Within r²SCAN + spin-orbit coupling, La2CoPtN [P4/mmm] is found to have a magnetic anisotropy constant of 0.35 MJ/m³ and a magnetic anisotropy energy of 0.22 meV per magnetic atom.
Within r²SCAN + spin-orbit coupling, tetragonal ScCoAs2 [P4/nmm] is found to have a magnetic anisotropy constant of -0.14 MJ/m³ and a magnetic anisotropy energy of -0.058 meV per magnetic atom.
Ni12GaGe3 [P4/mmm] was studied in r²SCAN + spin-orbit coupling, where its magnetic anisotropy constant equals 0.042 MJ/m³ and its magnetic anisotropy energy equals 0.0094 meV per magnetic atom.
tetragonal Fe14ZnSi [P4/mmm] was studied in r²SCAN + spin-orbit coupling, where its magnetic anisotropy constant equals 0.35 MJ/m³, its magnetic anisotropy energy equals 0.030 meV per magnetic atom, its magnetic anisotropy field equals 0.40 T, its magnetic hardness parameter equals 0.30 and its bound on the energy product equals 580 kJ/m³.
Within r²SCAN + spin-orbit coupling, tetragonal FeNi5Zn2 [I4/mmm] is found to have a magnetic anisotropy constant of -0.37 MJ/m³ and a magnetic anisotropy energy of -0.035 meV per magnetic atom.
Within r²SCAN + spin-orbit coupling, rhombohedral AcCr4Se8 [R-3m] is found to have a magnetic anisotropy constant of -2.18 MJ/m³ and a magnetic anisotropy energy of -1.1 meV per magnetic atom.
orthorhombic TiFeGe [Pnma] was studied in r²SCAN + spin-orbit coupling, where its magnetic anisotropy constant equals 0.29 MJ/m³, its magnetic anisotropy energy equals 0.079 meV per magnetic atom, its magnetic anisotropy field equals 1.3 T, its magnetic hardness parameter equals 1.10 and its bound on the energy product equals 60 kJ/m³.
Mg3ZrCo8 [P3m1] was studied in r²SCAN + spin-orbit coupling, where its magnetic anisotropy constant equals 1.24 MJ/m³, its magnetic anisotropy energy equals 0.16 meV per magnetic atom, its magnetic anisotropy field equals 3.6 T, its magnetic hardness parameter equals 1.43 and its bound on the energy product equals 152 kJ/m³.
orthorhombic Fe6CoPd5 [Immm] was studied in r²SCAN + spin-orbit coupling, where its magnetic anisotropy constant equals 0.53 MJ/m³, its magnetic anisotropy energy equals 0.076 meV per magnetic atom, its magnetic anisotropy field equals 0.83 T, its magnetic hardness parameter equals 0.51 and its bound on the energy product equals 517 kJ/m³.
Within r²SCAN + spin-orbit coupling, tetragonal Y2Co3CuGe4 [P-4m2] is found to have a magnetic anisotropy constant of -0.11 MJ/m³ and a magnetic anisotropy energy of -0.11 meV per magnetic atom.
tetragonal FeRu4Ga3 [I4/mmm] was studied in r²SCAN + spin-orbit coupling, where its magnetic anisotropy constant equals 0.029 MJ/m³ and its magnetic anisotropy energy equals 0.019 meV per magnetic atom.
Within r²SCAN + spin-orbit coupling, tetragonal ordered W0.5Mo0.5Ni7 [P4/mmm] is found to have a magnetic anisotropy constant of -0.48 MJ/m³ and a magnetic anisotropy energy of -0.13 meV per magnetic atom.
Within r²SCAN + spin-orbit coupling, tetragonal Mn2FeAlC [P4/mmm] is found to have a magnetic anisotropy constant of 0.16 MJ/m³ and a magnetic anisotropy energy of 0.019 meV per magnetic atom.
tetragonal Rh2MnSi [P4/mmm] was studied in r²SCAN + spin-orbit coupling, where its magnetic anisotropy constant equals 0.52 MJ/m³ and its magnetic anisotropy energy equals 0.17 meV per magnetic atom.
tetragonal WMnNi14 [P4/mmm] was studied in r²SCAN + spin-orbit coupling, where its magnetic anisotropy constant equals -0.19 MJ/m³ and its magnetic anisotropy energy equals -0.016 meV per magnetic atom.
NiRhIr2 [I-4m2] was studied in r²SCAN + spin-orbit coupling, where its magnetic anisotropy constant equals 2.14 MJ/m³, its magnetic anisotropy energy equals 0.71 meV per magnetic atom, its magnetic anisotropy field equals 21 T, its magnetic hardness parameter equals 6.25 and its bound on the energy product equals 14 kJ/m³.